| Compound | Symmetry | System | Functional | Energy relative to the P4mm order with 50% unlike pairs [meV/atom] |
|---|---|---|---|---|
| Sn5Ge3O8 | P4mm | P4mm order with 17% unlike pairs | r2SCAN+rVV10 | 2.262 |